{"formula": "PbRbBr2Cl", "sg": "I4/mcm", "xc": "r2SCAN+rVV10", "nearest neighbours (Pb–Cl) [Å]": 2.84, "nearest neighbours (Pb–Br) [Å]": 2.98, "nearest neighbours (Rb–Br) [Å]": 3.48}
{"formula": "Gd4Zr3O12", "sg": "P-1", "xc": "r2SCAN", "volume [Å³ per atom]": 13.6}
{"formula": "PdMg", "sg": "P4/mmm", "xc": "r2SCAN", "permittivity at 633 nm (ε1)": -9.3, "permittivity at 633 nm (ε2)": 8.7}
{"formula": "Sn8CoLa4", "sg": "Pmm2", "xc": "r2SCAN", "mean Bader basin volume (La) [Å³]": 24.3, "mean Bader basin volume (Co) [Å³]": 16.7, "mean Bader basin volume (Sn) [Å³]": 31.8}
{"formula": "TaFeOsAl", "sg": "F-43m", "case": "57Fe Mössbauer spectrum", "xc": "r2SCAN", "isomer shift against α-iron (Fe) [mm/s]": 0.25, "quadrupole splitting (Fe) [mm/s]": 0.00}
{"formula": "GaCa3P3", "sg": "Cmce", "xc": "r2SCAN shifted to the HSE06 gap", "calculated onset above band gap [eV]": 0.54, "onset of direct absorption at 10 per μm [eV]": 2.50, "direct absorption at 589 nm [per μm]": 2.6, "efficiency of an ideal solar cell 0.5 μm thick by direct absorption [%]": 19.4}
{"formula": "Fe4GeO8", "sg": "C2/m", "xc": "r2SCAN+U shifted to the HSE06 gap", "refractive index at long wavelengths": 2.11, "electronic permittivity": 4.46, "refractive index at 589 nm": 2.20, "birefringence at long wavelengths": 0.103, "birefringence at 589 nm": 0.108, "Abbe number": 16}
{"formula": "Nb2Zr3Ge3", "sg": "P63/mcm", "xc": "r2SCAN", "resistivity times mean free path along worst axis [×10⁻¹⁶ Ω m²]": 30.4}